Calculated properties

With rev-vdW-DF2, we obtain for an ordered monolayer of the phosphonic acid C6H6F9O3P (R-PO(OH)2 → RPO3H* + H*, R = 1H,1H,2H,2H-perfluorohexyl, H* on a surface anion) on bare rutile SnO2(110) (3.11 molecules per nm², 2 per cell) (remark: this kind of calculation missed its lab check; sensitive to the slab's thickness; such changes were mostly too negative; a proton has passed between the heads, so the equation gives their average form) a surface-dipole contribution to the work function change on coating (vacuum-level step, no band bending) of 0.12 eV.